{"formula": "Ga-vacancy defect near the interface of a pseudomorphically strained Al0.5Ga0.5N epilayer on GaN(0001)", "case": "3.5 Å into the Al0.5Ga0.5N from interface 2, the N face, (000-1), of GaN against Al0.5Ga0.5N, at a site bonded to 4 N", "xc": "r²SCAN", "remark": "one site in one model; a metastable level in HSE06; the defect moves or rebonds away from this site; the same calculation in HSE06 missed its lab check", "defect transition level (+3/+2) above EV of GaN [eV]": 0.24}
{"formula": "S-for-N substitution at a threefold N bonded to three Ga, close to the interface between SiO2 and the polar faces of GaN", "case": "1.1 Å into the GaN from interface 2, the N face, (000-1), of GaN against SiO2", "xc": "r²SCAN", "remark": "one site in one model; one charge is only metastable; the carrier is trapped on other atoms nearby; the same calculation in HSE06 missed its lab check", "defect transition level (+1/0) above EV of GaN [eV]": -0.06}
{"formula": "H interstitial near where Al2SiO5 meets the (0001) face of GaN", "case": "2.8 Å into the amorphous Al2SiO5 from interface 2, the N face, (000-1), of GaN against Al2SiO5, bonded to 1 O at charge +1, bonded to 1 Al at charge -1", "xc": "HISS", "remark": "one site in one model; its depth differs with its charge; the same calculation in HSE06 missed its lab check", "defect transition level (+1/-1) above EV of GaN [eV]": 3.22}
{"formula": "H interstitial near where HfO2 meets the (0001) face of GaN", "case": "4.6 Å into the amorphous HfO2 from interface 2, the N face, (000-1), of GaN against HfO2, bonded to 1 O at charge +1, bonded to 3 Hf at charge -1", "xc": "TASK", "remark": "one site in one model; one charge is only metastable; the H stays a proton, with its electrons on the stack's own atoms; the same calculation in HSE06 missed its lab check", "defect transition level (+1/0) above EV of GaN [eV]": 3.88}
{"formula": "S on N's site with added H near the interface of Al2O3 on GaN(0001)", "case": "4.1 Å into the GaN from interface 1, the Ga face, (0001), of GaN against Al2O3", "xc": "r²SCAN", "remark": "one site in one model; its depth differs with its charge; the same calculation in HSE06 missed its lab check", "defect transition level (+2/0) above EV of GaN [eV]": 2.21}
{"formula": "Ga-vacancy defect near the interface of a pseudomorphically strained Al0.25Ga0.75N epilayer on GaN(0001)", "case": "1.6 Å into the GaN from interface 2, the N face, (000-1), of GaN against Al0.25Ga0.75N, at a site bonded to 4 N", "xc": "HSE", "remark": "one site in one model; this method missed its lab check", "defect transition level (0/-1) above EV of GaN [eV]": 1.33, "EC − Et (0/-1, GaN) [eV]": 1.88, "defect transition level (0/-1) above EV of Al0.25Ga0.75N [eV]": 1.53, "EC − Et (0/-1, Al0.25Ga0.75N) [eV]": 2.19, "defect transition level (-1/-2) above EV of GaN [eV]": 1.81, "EC − Et (-1/-2, GaN) [eV]": 1.40}
{"formula": "N dangling bond back-bonded to two Si with F added, near the interface of Si3N4 with the polar faces of GaN", "case": "2.7 Å into the amorphous Si3N4 from interface 1, the Ga face, (0001), of GaN against Si3N4", "xc": "TASK", "remark": "one site in one model; a lower structure may be missing; the passivant doesn't stay bonded at the defect; the defect moves or rebonds away from this site; the same calculation in HSE06 missed its lab check", "defect transition level (-1/-2) above EV of GaN [eV]": 1.48}